r2SCAN predicts that interstitial He in Sr2Pt7Ga12 in P-6 has an interstitial helium binding energy of -1.78 eV, a volume change on inserting one He atom of 4.9 Å^3 and a He-induced change in net cell magnetic moment (one atom added) of 0.00 μ_B.
r²SCAN+rVV10 gives the lithium cobalt niobium oxide Li2Co3NbO8 in P63mc a formation energy from the elements of -1.99 eV/atom.
r2SCAN gives the Pt-Ga compound Pt2Ga3 in P-3m1 a bulk modulus of 152 GPa.
HSE06 predicts that the scandium indium nitride Sc2InN in P63/mmc has a density ρ of 5.32 g/cc and a formation energy with respect to competing phases of 32 meV/atom.
r2SCAN gives a neutral missing nitrogen atom (v_N) in zirconium indium nitride Zr4InN2 in Cmcm (in the nitrogen-rich limit) an E_form of 4.23 eV.
r2SCAN gives the (310) surface of Ti4TaN4 in I4/m a work function of 3.00 eV.
r2SCAN gives Fe2B7 in Pbam a shear modulus G of 215 GPa and a Young modulus of 508 GPa.
G0W0@r²SCAN predicts that BeB2C2 in Pmmn has a calculated G₀W₀ quasiparticle band gap of 1.34 eV.
r2SCAN gives the hafnium zirconium oxide Hf3ZrO8 in P-4m2 a calculated smallest direct gap of 4.71 eV.
r2SCAN gives the (001) face of strontium iridium oxide Sr2IrO4 in I4/mmm a surface formation energy of 0.80 J/m2.
r²SCAN+rVV10 predicts that Sc7SbS5 in Cmcm has a density ρ of 4.03 g/cc, a formation energy with respect to competing phases of 16 meV/atom, a cohesive energy per atom of 5.53 eV/atom and a Fermi-level density of states of 0.64 per eV per atom.
HSE06 predicts that DyTiO3Cl in C2/m has a formation energy from the elements of -3.27 eV/atom.